Simulation summary

hydroxylated hexagonal La2O3(0001), with 10.0 OH per nm², surface O atom (bonded to H and 2 La, and to Al of the adsorbate; donating an H bond to O; 0.1 Å above the adsorbate-free surface's top heavy atom) beside the adsorbed product of the step O-AlMe2* + H2O → O-AlMe(OH)* + CH4 (earlier: AlMe3 monomer binds at O-H and loses Me as CH4), coverage 0.83 per nm²
functional: r2SCAN on r2SCAN+rVV10 geometries
remark: one of several forms of this termination; the surface is metastable, as it has a lower form; the product may have lower forms
Q_Bader of O (ground state): -1.49 e

N5 Ta4 (I4/m), tin at the nitrogen position, the lowest of the inequivalent sites, rich limits set by the pure elements or spontaneous vacancies, ignoring other compounds
functional: RPBE on r2SCAN geometries
remark: not checked against measurements
dissolution energy of Sn from bulk Sn (Ta-rich): 4.96 eV
dissolution energy of Sn from bulk Sn (N-rich): 6.38 eV

wurtzite CdSe (P6₃mc) with an Br-for-Se substitution of 6.25%, 1.1×10²¹ per cm³, periodic array of neutral dopants, at the undoped r2SCAN+rVV10 lattice, no spin-orbit coupling
functional: r2SCAN
remark: not checked against measurements
Fermi velocity relative to that of the undoped band, corrected for supercell zone folding: 0.99
Fermi-surface spectral weight of the unfolded band: 95 %
proportion of the band's wavefunction weight on Br sites at E = EF: 3.8 %
contribution of the replaced host atom to the band at the Fermi surface before doping: 3.4 %

amorphous multicomponent oxide with In, Ga and Zn cations in a mole ratio of 2:1:3, O atom (bonded to 1 In and 2 Zn at 1.91 to 2.02 Å), defect-free, quenched sample 5
functional: r2SCAN with semicore states
remark: such values missed their lab check; a learned potential made the glass
¹⁷O quadrupole coupling C_Q (eQV_zz/h): 4.79 MHz

isolated MgO(100) slab of 7 cation planes built from the B1 (Fm-3m) phase, 3×3 cell, bare, doped with 1 Sr for Mg per 79 Å² cell, dopants in the outermost cation layer
functional: r2SCAN on r2SCAN+rVV10 geometries
remark: the same calculation in r2SCAN+rVV10 missed its lab check
segregation energy relative to the film centre, negative if favourable: -2.793 eV per Sr

alpha-Al2O3 (R-3c), technetium at the aluminum position, charge +3, spin 1/2, about C1 symmetry, nucleus: Tc with 6 O at 1.76 to 1.97 Å, part of the defect and with the most spin
functional: DD-PBE0 on HSE06 geometries
net spin within the atom's Voronoi cell: 0.777 electrons

a single Zn adatom on Al(100)
functional: r2SCAN+rVV10
remark: this method missed its lab check on metal adatoms
adatom adsorption energy E_ads (gas-phase atom as zero, negative if bound): -1.445 eV

the aqueous cleavage of the Si-O bond of Si(OSiH3)(OH)2-OSiH3 (a cluster model of SiO2) by F⁻, 6 further explicit waters, etchant at 1 mol/L, associative path
functional: LC-ωPBE-D3(BJ)/SMD//B3LYP-D4
remark: this method missed its lab check; the change with temperature is unreliable
base-10 logarithm of the per-bond Eyring rate in s⁻¹ at 80 °C and an etchant concentration of 1 mol L⁻¹: 1.0

Pt2 Si1 (I4/mmm), substrate-free layer, 0.4 nm thick, parallel to the (001) plane, 3 atomic layers, both faces Si-terminated
functional: r2SCAN
geometry-optimised interlayer separation (layers 1 and 2 from the top): 1.430 Å
geometry-optimised interlayer separation (layers 2 and 3 from the top): 1.430 Å

an O vacancy near the interface of Al2O3 on Si(001), 2.8 Å into the amorphous Al2O3 from interface 1, the upper (001) face of Si against Al2O3, total charge 0, reaction: the O vacancy + H2 → 2 H on its cations
functional: RPBE
remark: one path at one site in one model; not checked against measurements
relative energy of the initial state (zero: separated neutral site and H2 gas molecule): 0.62 eV
relative energy of the transition state (zero: separated neutral site and H2 gas molecule): 1.43 eV
FS energy referenced to the separated reactants, neutral site and gas-phase H2: -0.32 eV

gas-phase reaction WF6 + Si(OH)3(Si(OH)3) → W(Si(OH)3)F5 + SiF(OH)3, second reactant: a molecular model of an oxygen vacancy, which is an Si-Si bond; surface modeled: silica
functional: ωB97M-V//ωB97X-D3(BJ)
remark: not checked against measurements
molar reaction enthalpy ΔrH at T = 298 K: -31.6 kJ mol⁻¹
reaction Gibbs energy ΔrG at 100 °C and 1 bar: -44.4 kJ mol⁻¹
reaction Gibbs energy ΔrG at 200 °C and 1 bar: -47.8 kJ mol⁻¹
reaction Gibbs energy ΔrG at 300 °C and 1 bar: -51.1 kJ mol⁻¹
reaction Gibbs energy ΔrG at 400 °C and 1 bar: -54.3 kJ mol⁻¹

C1 Ti1 (Fm-3m), one N atom captured by the C monovacancy, N next to 6 Ti, including the vacancy's formation, N taken from NH3 with release of H2, removed C referred to the pure element
functional: RPBE on rescaled r2SCAN geometries
remark: not checked against measurements
solution energy without ZPE correction: -0.82 eV
zero-point-corrected dissolution energy (zero-point term from r²SCAN): -1.23 eV

amorphous multicomponent oxide with In, Ga and Zn cations in a mole ratio of 3:1:1, In atom (bonded to 6 O; to 5 O without the defect; 2.85 Å from the defect) at interstitial H (charge +1; as a hydroxyl; nearest metals Zn at 2.3 Å, Zn at 2.5 Å, In at 2.6 Å, In at 2.8 Å and In at 2.8 Å)
functional: r2SCAN
remark: not checked against measurements; a learned potential made the glass; includes a lasting rearrangement of the glass; without the cell's charged background, about 0.2 eV higher per unit of positive charge; with the core hole its sign may differ
initial-state indium 1s core-electron binding energy minus its mean value in the film without defects: -0.16 eV
initial-state In 1s core-level shift (CLS) from the same atom's binding energy in the pristine structure: -0.32 eV

Si3Ge (P-4m2) doped with boron to 3.8×10²⁰ cm⁻³ (1.04% of the silicon sites), ordered alloy, periodic array of neutral dopants, site beside 4 Si, at the undoped r2SCAN lattice, site symmetry -42m, no spin-orbit coupling
functional: r2SCAN
remark: not checked against measurements; another form is close in energy, and other methods may prefer it
free-hole density normalized to the dopant density (p/N_dop): 1

aqueous-phase reaction between H2O and TiF3(NH2) forming NH3 and TiF3(OH), undissociated molecules at 1 mol/L in pure water, no explicit solvent
functional: PBE0-D3(BJ)/SMD//B3LYP-D4
remark: checked against only a few measurements
ΔG at 25 °C: -50.9 kJ mol⁻¹

amorphous Ga2O3, O atom (bonded to 3 Ga at 1.82 to 2.00 Å) (the lower in coupling of 2 such), defect-free, quenched sample 7
functional: LAK on r2SCAN geometries
remark: such values missed their lab check; a learned potential made the glass
¹⁷O quadrupole coupling C_Q (eQV_zz/h): 5.57 MHz

O vacancy with added H near the interface of SiO2 on Si0.75Ge0.25(001) strained to Si, 5.6 Å into the amorphous SiO2 from interface 1
functional: HISS
remark: one site in one model; shallow levels aren't counted
most stable defect charge state with the Fermi energy at the valence-band maximum of Si0.75Ge0.25: 1 e
stable charge q at the Si0.75Ge0.25 conduction-band edge Fermi level position: 0.00 e

BaF2(111) surface, ligand transfer F* + BCl3 → Cl* + BFCl2, which hands Cl to a top Ba atom (originally bonded to 7 F), 1.48 nm² cell
functional: RPBE//r2SCAN+rVV10
remark: not checked against measurements
energy of the lowest-energy bound state located relative to the separated reactants: -1.18 eV
reaction energy from the deepest bound state found to the separated products: 0.51 eV

amorphous In-Ga-Zn oxide (In:Ga:Zn = 1:4:1), O atom (bonded to 1 In, 1 Ga and 2 Zn; 3.92 Å from the defect) at interstitial H (charge +1; as a hydroxyl; nearest metals Ga at 2.3 Å, In at 2.5 Å, In at 2.5 Å, Ga at 2.6 Å and Ga at 2.8 Å)
functional: r2SCAN
remark: such values missed their lab check; a learned potential made the glass
¹⁷O quadrupole coupling C_Q (eQV_zz/h): 4.26 MHz
ηQ: 0.29

interstitial oxygen close to the interface of a-HfO2 on 1L WS2, 3.7 Å into the amorphous HfO2 from interface 2, bonded to 2 Hf at charge 0, bonded to 4 Hf at charge -2
functional: r2SCAN+rVV10
remark: one site in one model; a metastable level in HSE06; the defect moves or rebonds away from this site; its depth differs with its charge; the same calculation in HSE06 missed its lab check
Et − EV (0/-1, ML WS2): 0.94 eV

anatase-type TiO2 with Ti-site co-doping by 1 In and 1 P per 16 formula units, lowest arrangement found, stress-free, space group Pm, the ideal anatase cell's axes a ≤ b, single domain at 0 K and fixed strain
functional: PBEsol
remark: the same calculation in r2SCAN+rVV10 missed its lab check; the cell is polar, so this may be a frozen ferroelectric's response
dielectric constant along a between fields of ±1 MV/cm: 65.5
Pa(1 MV/cm) − Pa(0): 5.71 μC/cm2
ESD at 1 MV/cm along a: 2.54 J/cm³

gas-phase silylation Rh(MeCp)(chd) + SiH4 → Rh(SiH3)(chd) + MeCpH, MeCpH: 1-methylcyclopentadiene, chd: 1,3-cyclohexadiene
functional: ωB97X-D3(BJ)
ΔS‡ (298 K, 1 bar, singlet path, vs. separated reactants): -139.5 J/(mol K)
zero-point vibrational energy contribution to the enthalpy of activation from separated reactants along the singlet path: -0.9 kJ mol⁻¹

Au/Ir(111) (single adatom, 3% biaxial compression)
functional: RPBE
remark: the same calculation in r2SCAN+rVV10 missed its lab check on metal adatoms
adatom adsorption energy E_ads (gas-phase atom as zero, negative if bound): -2.297 eV

AlI3 adsorbate on the Al3Sc(111) slab with mixed Al–Sc termination and a pre-existing adlayer of 4.3 N(CH3)2 units per nm², 1.16 nm² cell
functional: rev-vdW-DF2
remark: this method missed its lab check on clean surfaces; an adsorbed state may be short-lived
adsorption energy, with more negative values meaning stronger binding: -0.78 eV